| formula | space group | case | method | remark | result |
|---|---|---|---|---|---|
| Y2SiS | R-3m | - | HSE06 | - | E_f -1.56 eV per atom |
| Sn2Ge3Se2TeS2 | Cm | - | MS1 | doubtful: it includes the strain energy of another functional's geometry | E_f -0.17 eV per atom |
| C49 HfSi2 | Cmcm | at 8 GPa | r2SCAN+SOC | - | density of electronic states g(E) within roughly 0.2 eV on either side of the Fermi level 0.190 states/eV per atom |
| CmCo2 | Fd-3m | - | optPBE-vdW | not the ground state | net magnetic moment μ 2.82 μB per atom |
| HfWS2Se2 | C2/m | - | HSE06 | - | density of electronic states g(E) within roughly 0.2 eV on either side of the Fermi level 0.451 states/eV per atom |
| MgTe | F-43m | +2.4% biaxial strain in the (001) plane, other dimensions held | r2SCAN | - | ⟨d_NN⟩ 2.844 Å; shortest Mg–X distance (X in the first shell) 2.844 Å; longest center-to-vertex distance in the Mg coordination polyhedron 2.844 Å |
| TaMoAs2 | Imm2 | +2% biaxial strain in the (100) plane | PBEsol | - | theoretical band gap E_g 0.00 eV |
| Cs3KRb2Au3Br3 | Cm | on the lattice of Cs3KRb2Au3Cl3 | CAM-B3LYP | - | theoretical smallest direct gap 5.884 eV |
| K2CdSiTe4 | I-42m | - | PBEsol | doubtful | hole conductivity effective mass (directional harmonic mean) 0.649 m_0 |
| BaSrCuZn | R3m | - | HSE12+SOC | - | density of electronic states g(E) within roughly 0.2 eV on either side of the Fermi level 0.642 states/eV per atom |
| Ba6STeSe4 | C2/m | - | SCAN | doubtful: it includes the strain energy of another functional's geometry | E_f -2.30 eV per atom |
| TaVGe | P4/nmm | - | PBEsol+DMFT | - | largest long-lived d-shell local moment in the paramagnetic state 0.128 μ_B; max. instantaneous d moment 1.805 μ_B; quasiparticle mass renormalization 1.125 |
| Ba3SrAg4S6 | Cm | on the lattice of Ba3SrAg4Se6 | HSE06 | - | ⟨d_NN⟩ 2.816 Å; average distance from the S site to its first coordination shell 2.885 Å |
| GeNb3C3Sn | Pmm2 | - | r2SCAN+rVV10 | - | longest center-to-vertex distance in the C coordination polyhedron 2.171 Å |
| MgHg2Te3 | Imm2 | at 6 GPa | HSE06 | without LO-TO splitting | highest Γ-point phonon frequency 303 cm-1 |
| Heusler MnFe2Si | - | - | SevenNet-l3i5 (machine-learned potential) | - | lowest zone-centre optic mode frequency (negative when imaginary) 158.3 cm-1 |
| CaRuNiGa2 | I-4m2 | - | HSE06 | - | E_f -0.44 eV per atom |
| Sr2ZrTiO6 | C2/m | - | r2SCAN+D3(BJ)-ATM | - | static k value 67.8 |
| HfZrTi2Ni4Ge4 | Pm | +2.25% shear strain between [010] and [001] | r2SCAN | - | E_strained − E_unstrained 2.281 meV per atom; shear stress 2.067 GPa |
| Ca2In3GaTe8 | Pm | - | PBEsol | - | mean atomic volume 32.3 Å³ per atom |
| CsRbCd2P2 | P4mm | - | HSE06 | - | cell parameter a 4.542 Å; lattice parameter c 8.511 Å; calculated density 4.778 g/cc; ⟨d_NN⟩ 2.992 Å; shortest P–X distance (X in the first shell) 2.728 Å; longest center-to-vertex distance in the P coordination polyhedron 2.743 Å |
| MgCd4O5 | I-4 | -0.75% uniaxial strain along [001] | r2SCAN+D4 | - | mean atomic volume 15.1 Å³ per atom |
| Al4As3Bi | P-43m | on the lattice of Ga4As3Bi | evGW@r2SCAN | - | theoretical band gap E_g 1.28 eV |
| Sr2ScWS3O3 | Cm | - | PET-OMAD-S (machine-learned potential) | - | mean atomic volume 17.5 Å³ per atom |